According to HSE06 on r²SCAN geometries, B_Si at the Si core of the Lomer edge dislocation in silicon carbide (#216) (Burgers vector 1/2⟨110⟩, line along ⟨110⟩, glide plane (001), core structure: 5/7 ring, one defect per 12.3 Å of line) (remark: the same calculation in r2SCAN missed its lab check in Si; the crystal between the cell's cores is strongly sheared) has a binding energy to the dislocation (positive if they attract, Fermi level 0.34 eV above the valence band) of 2.80 eV and a binding energy to the dislocation (positive if they attract, Fermi level 2.18 eV above the valence band) of 1.11 eV.
According to rev-vdW-DF2, the band of the antisymmetric C-H stretch of CH3 bonded to two Rh (one mode per cell) at the reacting site before the step Me* + H* → CH4 (earlier: CH4 dissociates at a bond to H) on pristine Rh(111) (cell covering 1.0 square nanometres) (remark: such values missed their lab check in r2SCAN+rVV10) has a harmonic wavenumber of 2997 cm-1.
According to HSE06 on r²SCAN geometries, an O atom (bonded to 4 Zn; 2.88 Å from the defect) at an O vacancy holding two H (charge +2; as one H on metal and a hydroxyl; the missing O was bonded to 4 Zn; nearest metals Zn at 1.7 Å, Zn at 2.0 Å, Zn at 2.2 Å, Zn at 2.6 Å and In at 3.1 Å) in amorphous In-Zn mixed oxide with a molar In-to-Zn ratio of 1:5 (remark: such values missed their lab check; a learned potential made the glass; includes a lasting rearrangement of the glass) has a quadrupole coupling C_Q of ¹⁷O of 4.03 MHz.
At the DFT-HSE06 level, Ag incorporated on the Ga sublattice in alpha-gallium nitride (charge +1, spin 3/2, about C3v symmetry, nucleus: N with 4 Ga at 1.93 to 1.96 Å, 4.93 Å from the atom with the most spin, mean of 6 alike) shows a net p spin on the atom (in its PAW sphere) of 0.025 electrons.
According to DFT-HSE06, Sc incorporated on the Al sublattice adjacent to a N monovacancy in wurtzite aluminum nitride (#186) (charge -2, spin 1/2, about C1 symmetry, nucleus: N with 4 Al at 1.86 to 1.97 Å, 3.53 Å from the atom with the most spin) has an isotropic ¹⁴N hyperfine coupling a of 26.3 MHz, an axial ¹⁴N hyperfine coupling b (A∥ = a + 2b) of 2.26 MHz, a net spin on the atom (in its Voronoi cell) of 0.058 electrons, a net s spin on the atom (in its PAW sphere) of 0.009 electrons and a net p spin on the atom (in its PAW sphere) of 0.029 electrons.
At the DFT-HSE06 level, S on As's site next to a vacancy of Ga in CuAu-I ordered InGaAs2 (P-4m2) (an ordered alloy, in its lowest form at each charge) (remark: not checked against measurements) shows a relaxation volume (charge 0) of -6.7 Å³, a slope of the formation energy with tensile biaxial strain in the (001) plane (charge 0) of -17 meV/%, a slope of the formation energy with tensile strain under uniaxial stress along [100] of the tetragonal cell (charge 0, minimum over orientations) of -32 meV/% and a slope of the formation energy with tensile strain under uniaxial stress along [100] of the tetragonal cell (charge 0, maximum over orientations) of 15 meV/%.
According to r²SCAN+rVV10, one NO molecule in vitreous As2Se3 (bottleneck geometry for a single cell: centre to nearest atom of the empty glass 2.4 Å, shortest guest–glass separation N···Se 2.61 Å) (remark: a learned potential made the glass; the search can miss sites where the gas takes an electron or reacts) has a length of the hop over the barrier of 4.3 Å, a largest net move of an atom of the glass in the hop over the barrier of 0.8 Å, a barrier of that single hop from its shallower side (at coarser settings) of 0.30 eV and a barrier of that single hop from its deeper side (at coarser settings) of 0.51 eV.
According to LAK ΔSCF on r²SCAN geometries, an added O atom (bonded to 2 Zr at 2.04 to 2.06 Å and 1 W at 2.07 Å; 1.9 Å into the orthorhombic Hf0.5Zr0.5O2 from the electrode's outer plane that the polarization points towards) at interstitial O (1.9 Å into the orthorhombic Hf0.5Zr0.5O2 from the electrode's outer plane that the polarization points towards) in a stack of orthorhombic Hf0.5Zr0.5O2 sandwiched between W(001) electrodes with 6.0 additional O atoms/nm² (remark: atoms' shifts narrowly missed their lab check; one small model of the interface; the stack has a lower, rebuilt form; includes a wider rearrangement of the stack; the shift's zero is unsure by a few tenths of an eV) has a core-level O 1s binding-energy shift (relative to the mean line 3 to 5.5 Å from the metal in the orthorhombic Hf0.5Zr0.5O2 without the defect) of -0.60 eV.
At the LC-ωPBE-D3(BJ)/SMD//B3LYP-D4 with no outer waters level, the aqueous conversion of [Cr(C6H6O7)(H2O)4]⁺ (octahedral, quartet, ligand bound by 1 alcohol O and 1 carboxyl O, protonated at carboxyl O ×2) to [Cr(C6H6O7)(H2O)3]⁺ (octahedral, quartet, ligand bound by 1 alcohol OH and 2 carboxyl O, protonated at carboxyl O and coordinated alcohol O) (balanced by liquid water; ligand, in any protonation state: citrate) (remark: not checked against measurements) shows a standard Gibbs energy change at 25 °C of -17.5 kJ/mol.
According to DFT-HSE06, substitutional Al adjacent to substitutional S in α-germanium (lowest-energy configuration for each charge state) (remark: a charge isn't stable at this strain) has a change in formation energy at +2% biaxial strain in the (001) plane in the most favourable orientation (charge -1, Fermi level at the valence band top) of -268 meV.
At the DFT-HSE06 level, Cu incorporated on the Si sublattice in silicon carbodiimide nitride (#41) shows a distance from the Cu atom to its nearest neighbour, N (charge -2) of 1.92 Å, a displacement of the Cu atom from the lattice site (charge -2) of 0.24 Å, a distance from the Cu atom to its nearest neighbour, N (charge -3) of 1.94 Å and a displacement of the Cu atom from the lattice site (charge -3) of 0.29 Å.
According to r²SCAN+rVV10//rev-vdW-DF2, the bond scission of adsorbed SiBr3N(CH3)2 that gives N(CH3)2* and SiBr3* on the Si-terminated (110) surface of Mo5Si3 (remark: the same calculation in rev-vdW-DF2 missed its lab check; only an estimate, as no saddle converged; further bonds break past the saddle) has an activation barrier from the adsorbed reactant of 0.04 eV and an energy of the transition state relative to the gas-phase reactant of -0.66 eV.